We ran SevenNet-l3i5 (machine-learned potential) on Sn₂Ag₂Ba (I4/mmm, #139) and found that its lowest optical phonon at the zone centre (negative if imaginary) is -36.16 cm⁻¹.

We ran DFT-r2SCAN on InTi₂C MAX phase (-1.5% uniaxial strain along [0001]) and found that its lowest optical phonon at the zone centre (negative if imaginary) is 70.33 cm⁻¹.